First-principles data

## CoNi3Ge2Si2 [Pm, #6]
optB88-vdW results
remark: doubtful: it includes the strain energy of another functional's geometry
ΔE_f: -0.35 eV per atom

## KLaTi2O6 [P4/mmm, #123], started as Amm2
MACE-MPA-0 (machine-learned potential) results
ΔE_f: -3.20 eV per atom

## FeNiP [Pm]
DFT (PBEsol) results
remark: doubtful: it includes the strain energy of another functional's geometry
ΔE_f: -0.57 eV per atom

## ordered Hf0.5Zr0.5N [Fdd2, #43]
DFT (PBE) results
ΔE_f: -1.90 eV per atom

## SbGaNAs [R3m]
DFT (PBE) results
ΔE_f: 0.18 eV per atom

## Mo3Cr3Si2 [R32, #155]
PET-OMat-S (machine-learned potential) results
ΔE_f: -0.27 eV per atom

## Ni22InB6 [F-43m, #216]
DFT (PBE) results
ΔE_f: -0.23 eV per atom

## Ca3SiSe [P3m1, #156]
vdW-DF-cx results
ΔE_f: -0.93 eV per atom

## Ca2Cu2VO5 [Cmmm, #65]
PBE+U results
ΔE_f: -2.07 eV per atom

## titanium monosilicide [Cmmm, #65]
SCAN results
remark: doubtful: it includes the strain energy of another functional's geometry
ΔE_f: -0.51 eV per atom
measured: TiSi (Pnma): formation enthalpy -159 kJ/mol

## m-zirconia
DFT (PBE) results
ΔE_f: -3.46 eV per atom
measured: formation enthalpy -261.5 kcal/mol (monoclinic, 298 K)

## WReSeTe3 [P3m1, #156]
MS2 results
remark: doubtful: it includes the strain energy of another functional's geometry
ΔE_f: -0.01 eV per atom

## aluminum niobate [P-4m2, #115]
DFT (PBEsol) results
ΔE_f: -2.71 eV per atom

## Zr2As3Se [P4mm, #99]
DFT-LDA results
remark: doubtful: it includes the strain energy of another functional's geometry
ΔE_f: -1.04 eV per atom

## NiIn2 [I4/mmm, #139]
DFT (PBEsol) results
ΔE_f: 0.00 eV per atom

## TaMoW2 [P2/m]
SevenNet-0 (machine-learned potential) results
ΔE_f: -0.20 eV per atom

## InGa3AlP5 [R3m]
PET-MAD-S 1.6 (machine-learned potential) results
ΔE_f: -0.51 eV per atom

## chromium disulfide [Fd-3m, #227], started as R-3m
DFT-LDA results
remark: doubtful: it includes the strain energy of another functional's geometry
ΔE_f: -0.60 eV per atom

## In3As2Sb [I-4m2, #119]
DFT (PBEsol) results
ΔE_f: -0.13 eV per atom

## GeTiO4 [Cmmm]
DFT (PBE) results
ΔE_f: -2.30 eV per atom

## Pb3HfTi2O9 [P4mm, #99]
DFT (PBE) results
ΔE_f: -2.40 eV per atom

## AuAg3 [R-3m, #166]
DFT (PBEsol) results
ΔE_f: -0.02 eV per atom

## NbO2, sheet
DFT (PBE) results
ΔE_f: -2.28 eV per atom

## Cd4Mg3SeTe6 [R3m, #160]
PET-MAD-S 1.6 (machine-learned potential) results
ΔE_f: -0.82 eV per atom